First-principles data

With r2SCAN, we obtain for ordered Hf0.5Ti0.5SnS4 in C2/m (+1.2% (001) biaxial strain) an elastic strain energy of 1.942 meV/atom and a half-trace of the in-plane stress tensor (compression negative) of 1.232 GPa. Calculations on Ti8Fe6IrPt in I4/mmm with v2-sregTM yield a calculated electronic band gap of 0.00 eV. Calculations on Sc3Ru2Ga in P4/mmm (-2% (001) biaxial strain) with MACE-MPA-0 (machine-learned potential) yield an average volume per atom of 16.9 Å³/atom. With LDA, we obtain for Ta4SnC2As in P-6m2 (+2.4% (0001) biaxial strain) a calculated electronic band gap of 0.00 eV. With r2SCAN, we obtain for ZnAl2SnO6 in R3 (R3 order with 23% unlike pairs) a formation energy per atom of -2.49 eV per atom. Calculations on Mo2WIn3O12 in C2/m with r2SCAN yield a density ρ of 6.947 g/cc, a mean nearest-neighbor separation of 1.981 Å, a lattice constant a of 9.254 Å, a b lattice parameter of 6.794 Å, a lattice parameter c of 7.397 Å and a conventional unit-cell parameter β of 110.3 deg. With TPSS, we obtain for MgTi3N in Pm-3m an average volume per atom of 14.6 Å³/atom. With PBEsol+DMFT, we obtain for ZrNbC2 in P-3m1 a maximum dynamically screened moment of a d shell in the paramagnetic state of 0.077 μB, a maximum equal-time d-shell moment of 1.658 μB and a quasiparticle mass renormalization of 1.040.